Computed values

gaseous C2F5Br (name: bromopentafluoroethane) was studied in binary-encounter-Bethe (BEB) theory on G0W0 levels//ωB97X-D3(BJ) (remark: not checked against measurements), where its electron energy at the peak of the ionization cross section equals 102 eV.
Within binary-encounter-Bethe (BEB) theory on G0W0 levels//ωB97X-D3(BJ), gaseous Zn(OEt)2 (name: diethoxozinc) (remark: not checked against measurements) is found to have an electron energy at the peak of the ionization cross section of 86 eV.